{"formula": "interstitial H near the interface of monoclinic HfO2(001) on amorphous SiO2", "case": "2.3 Å into the monoclinic HfO2 from interface 2, bonded to 1 O at charge +1, bonded to 2 Hf at charge -1", "xc": "HSE06 hybrid DFT", "remark": "one site in one model; its depth differs with its charge; this method missed its lab check", "transition level above valence band of monoclinic HfO2 (+1/-1) [eV]": 4.34, "transition level below conduction band of monoclinic HfO2 (+1/-1) [eV]": 1.35, "transition level above valence band of amorphous SiO2 (+1/-1) [eV]": 4.94, "transition level below conduction band of amorphous SiO2 (+1/-1) [eV]": 2.53}